## the product complex of the gas-phase ligand exchange Ni(acac)2 + SiCl4 → Ni(acac)Cl + SiCl3OC(CH3)(CHC(CH3)(O)), triplet; acac: acetylacetonate
ωB97X-D3(BJ) results
Ni-O internuclear distance for the bond broken in going from reactants to products: 3.15 Å
Mayer bond order of the Ni–O bond broken in the reaction: 0.00
Si-Cl internuclear distance for the bond broken in going from reactants to products: 3.86 Å
Mayer bond order of the Si–Cl bond broken in the reaction: 0.03
Ni-Cl bond distance (bond that forms during the reaction): 2.20 Å
Mayer bond order of the Ni–Cl bond formed in the reaction: 0.81